DFT results

Q: What does r2SCAN+rVV10 give for the reaction Ru(EtCp)(dmpd) → C14H19Ru* + H* (by C-H scission; Ru(EtCp)(dmpd) = (2,4-dimethylpentadienyl)(ethylcyclopentadienyl)ruthenium) at a full inhibitor layer of pyridine (bound by pyridine → pyridine*; 2.5 per nm²) on bare Ru(0001) (1.57 nm² cell)?
A: The C–H distance of the forming or breaking bond in the activated complex is 1.62 Å, the H–Ru distance of the forming or breaking bond in the activated complex is 1.65 Å and the C–Ru distance of the forming or breaking bond in the activated complex is 2.32 Å.

Task: estimate the r2SCAN+rVV10 result for the reaction HfCp2Cl2 → C10H9Cl2Hf* + H* (by C-H scission; HfCp2Cl2 = dichlorobis(cyclopentadienyl)hafnium) at a full inhibitor layer of (dimethylamino)trimethylsilane (bound by SiMe3(NMe2) → SiC5H14N* + ½ H2; 2.0 per nm²) on clean (110) facet of W (1.48 nm² cell) (remark: the inhibitors move aside, over an unknown barrier).
Answer: C–H distance of the forming or breaking bond in the activated complex 1.55 Å, H–W distance of the forming or breaking bond in the activated complex 1.84 Å and C–W distance of the forming or breaking bond in the activated complex 2.54 Å